DFT results

Within vdW-DF, BaSbAs (Amm2) is found to have a volume of 35.4 Å³/atom.
Within DFT-HSE06, SnMgSe2 (P63mc) is found to have a calculated smallest direct gap of 2.044 eV.
LaGaF6 (Fm-3m) was studied in DFT-PBEsol, where its calculated smallest direct gap equals 6.796 eV.
MgSiO3 (R3c) (at 1.5 GPa) was studied in BLYP+D3(BJ), where its calculated smallest direct gap equals 5.882 eV. Measurements on MgSiO3 (enstatite, Pbca) at ambient pressure find a band gap of 8.8 eV (300 K, normal-incidence specular reflectance).